- AlCuRh (Pmmm), on the lattice of RuRhAl: GGA-PBEsol mean distance to the nearest neighbour 2.502 Å, mean distance from the Cu site to its 10 nearest neighbours 2.783 Å
- ZrWAlC (P3m1), P3m1 order with 33% unlike pairs: SevenNet-l3i5 (machine-learned potential) volume 15 Å³ per atom
- BaO6SrZr2 (I-42m): rigid-ion Morse (force field) bulk modulus 158 GPa
- fluorite-type Ga2Pt (Fm-3m): MS2 density of states within about 0.2 eV of the Fermi level 0.369 states/eV per atom, mean Fermi velocity 10.89 10⁵ m/s
- C2NaO6Y (C2): GGA-PBE (remark: doubtful) hole mass (harmonic mean over directions) 3.711 m_e
- Ba2ZrTiO6 (Fm-3m), +1.5% uniaxial strain along [110], other dimensions held: rigid-ion Morse (force field) lowest optical phonon at the zone centre (negative if imaginary) 115.5 cm⁻¹
- Ga2I2OTe (Pmm2), on the lattice of Cr2OTeI2: rev-vdW-DF2 calculated band gap 0.0 eV
- HfN2Zr (P4/mmm): GGA-PBE density of states within about 0.4 eV of the Fermi level 0.311 states/eV per atom